Simulation summary

r2SCAN gives an O atom (bonded to 4 Zn; 2.74 Å from the defect) at an O vacancy holding two H (charge +2; as one H on metal and a hydroxyl; the missing O was bonded to 2 In and 1 Ga; nearest metals Ga at 1.8 Å, In at 2.4 Å, Zn at 2.9 Å, In at 3.0 Å and In at 3.7 Å) in amorphous InGaZnO4 (cooled at 270 K/ps) (remark: such values missed their lab check; a learned potential made the glass) an electric quadrupole coupling constant C_Q of the O-17 nucleus of -1.94 MHz and an asymmetry ηQ of the quadrupole coupling tensor of 0.76.